First-principles data

| formula | space group | case | functional | remark | result |
|---|---|---|---|---|---|
| amorphous In-Ga oxide (In:Ga = 1:2) | - | O atom (bonded to 1 In and 2 Ga; 2.89 Å from the defect) at an O vacancy (charge 0; the missing O was bonded to 4 Ga; nearest metals Ga at 1.8 Å, Ga at 2.1 Å, Ga at 2.3 Å, Ga at 2.3 Å and Ga at 3.2 Å) | r²SCAN | such values missed their lab check; a learned potential made the glass | C_Q (e²qQ/h) of ¹⁷O 6.09 MHz; quadrupole asymmetry parameter η 0.08 |
| a single Ru adatom on W(110) with Mg in a quarter of its top layer | - | - | transition-state theory on r2SCAN+rVV10 | not checked against measurements; the added element's arrangement is assumed; the prefactor is assumed, and may be tenfold off | k$_{ex}$ per path, adatom ↔ surface atom (T = 25 °C) 1.3e-22 s⁻¹; k$_{ex}$ per path, adatom ↔ surface atom (T = 100 °C) 1.1e-15 s⁻¹; k$_{ex}$ per path, adatom ↔ surface atom (T = 250 °C) 8.7e-08 s⁻¹; k$_{ex}$ per path, adatom ↔ surface atom (T = 400 °C) 0.0021 s⁻¹ |
| Mo | Im-3m | Pt on Mo's site | RPBE + defect scattering theory | - | dilute-limit defect resistivity per at.% 7.00 μΩ cm per at.% |
| gas-phase ion-pair formation e⁻ + HNsBu2 → CH3CHNHCH(CH3)CH2CH3⁺ + C2H5⁻ + e⁻ | - | parent molecule: di-sec-butylamine | ωB97M-V//ωB97X-D3(BJ) | not checked against measurements | minimum energy thermochemically required for the reaction at 0 K 8.62 eV |
| hydroxylated m-HfO$_2$($\bar{1}$11) with terminal and bridging OH coverages of 2.3 and 2.3 nm⁻² | - | Mo atom (in F4HMoO; bonded to 4 F and O, and to 2 O of the surface) of the adsorbed product of the step O-MoF5* + H2O → O-MoF4(OH)* + HF (earlier: MoF6 binds at O-H and loses F as HF), adsorption density 0.76 nm⁻² | r2SCAN ΔSCF on r2SCAN+rVV10 geometries | its lab check passed, but had no case like this; its calibration, in a metal, may not carry over; the product may have lower forms; less sure, as electrons probably drifted into a level that the hole pulls down; functionals disagree widely; less sure for a transition metal in a compound | Mo 3d5/2 core-electron binding energy (CEBE) from the adsorbate-free substrate's vacuum level on a scale anchored to one measured line 239.27 eV |
| polar Pca2₁ phase of Hf$_{0.5}$Zr$_{0.5}$O$_2$ with 6.25 cat.% Pb and compensating vacancies on 3.12% of O sites | - | mechanically free, single Hf$_{15}$Zr$_{15}$Pb$_2$O$_{62}$ SQS, monodomain, long axis as 1, polarization as 3, sign of P taken from the fluorite reference | HSE | not checked against measurements | stress-form piezoelectric constant (e33) -1.15 C/m2; stress-form piezoelectric constant (e31) -1.88 C/m2; stress-form piezoelectric constant (e32) -1.69 C/m2; stress-form piezoelectric constant (e15) -0.32 C/m2; stress-form piezoelectric constant (e24) 0.53 C/m2 |
| bulk solid CuCl | F-43m | etch reaction CuCl(s) + NH3(g) → Cu(NH2)(g) + HCl(g) | r2SCAN+rVV10 | - | overall ΔE per removed atom 4.01 eV |
| charge-compensated Ca-doped tetragonal Hf$_{0.5}$Zr$_{0.5}$O$_2$ (P42/nmc) with Ca on 3.12% of cation sites and vacancies on 1.56% of O sites | - | film constrained in plane to the (001) net of the polar phase, biaxially strained by -3%, own lowest-energy orientation, alloy modeled by one Zr$_{16}$Hf$_{15}$CaO$_{63}$ SQS | GGA-PBEsol | the same calculation in r2SCAN+rVV10 missed its lab check | mean strain-clamped static permittivity, electronic plus ionic 44.8; out-of-plane static permittivity at constant strain, with the four-fold axis perpendicular to the film 19.9; lowest principal static κ at fixed strain 19.8; middle eigenvalue of the static dielectric tensor at fixed strain 47.9; largest principal static relative permittivity ε^S 66.6 |